First-principles data

K2ThTe3 [C2/m], temperature: 300
functional: HSE06 hybrid DFT
maximum directional lattice thermal conductivity κ<sub>lat</sub> at room temperature (BTE with HSE06 force constants): 1.12 W/(m K)
Tr(κ<sub>L</sub>)/3 of the isotope-pure crystal at room temperature from the phonon Boltzmann equation with HSE06: 0.87 W/(m K)
proportion of heat-carrying phonon scattering due to 4-phonon interactions at room temperature (Peierls-Boltzmann equation, HSE06 hybrid functional): 12.2 %
Λ at κ<sub>cum</sub>/κ<sub>L</sub> = 0.5 (HSE06 phonon BTE, 300 K): 16.5 nm
phonon thermal conductivity along a at room temperature from the BTE with HSE06 force constants: 1.12 W/(m K)
b-axis lattice thermal conductivity at room temperature (HSE06, phonon BTE): 0.90 W/(m K)

monoclinic CuTaO<sub>3</sub> [C2/m]
functional: HSE06 hybrid DFT
maximum directional lattice thermal conductivity κ<sub>lat</sub> at room temperature (BTE with HSE06 force constants): 6.93 W/(m K)